Formula; Symmetry; Method; Remark; Result
Be2 Pt1 Ta2 (2 0 1); P4/mbm; r2SCAN; -; E_surf 3.03 J/m^2
As1 Be1 P1 Sn1; Cc; HSE06; -; magnetic moment per atom 0.00 μB/atom
Sr4SnN4; P-1; r2SCAN+rVV10; -; B_0 77 GPa
Ba2Sn3O8; C2/m; r2SCAN; -; heat of formation -2.28 eV atom⁻¹
indium beta-alumina (InAl₁₁O₁₇); -; r2SCAN; -; "Λ at κ_cum/κ_L = 0.5 (r2SCAN phonon BTE, 300 K) 19.3 nm; proportion of heat-carrying phonon scattering due to four-phonon interactions in an r2SCAN BTE calculation at 300 K 10.9 %"
Mg1 Mn1 O4; Cmcm; r2SCAN+U; -; magnetic moment per atom 0.17 μB/atom
Bi4Te3S3; R3m; r2SCAN+rVV10; without LO-TO splitting; highest phonon wavenumber at q = 0 (without LO–TO splitting) 238 cm^-1
Ti5Ge2Sb2; Cmce; r2SCAN; -; magnetic moment per atom 0.00 μB/atom
B1 O3 Sb1 Sr3; P6₃/mmc; r2SCAN; -; B_0 57 GPa
antiperovskite Nd3PbN; Pm-3m; r2SCAN; -; "middle principal plasma frequency normalised by the highest 1; solar absorption efficiency of a flat surface 49 %; luminous transmittance in daylight (10 nm film) 33 %; localised surface plasmon Q factor (−ε_1/ε_2) for 633 nm light 0.00; reflectivity R(λ = 633 nm) 47 %; reflectance difference between polarizations at 633 nm 0 points"
Ag2 Hg1 Se4 Si1; I-42m; HSE06; -; magnetic moment per atom 0.00 μB/atom
Cd3 Sc1; P6₃/mmc; r2SCAN; -; "ρ 7.52 g/cm³; decomposition energy ΔE_d (compound minus competing phases) -25 meV atom⁻¹; Fermi-level density of states 0.55 per eV per atom"